Within SOGGA, Zn3PrBi2 (P-3m1) ((0001) in-plane biaxial strain of +2.4%) is found to have a net magnetic moment of 0.42 μB per atom.

Within HSE06+D3, 1T-HfS2 (P-3m1) (+2% uniaxial strain along [0001], other dimensions held) is found to have a mean electron effective mass of 0.58 electron masses.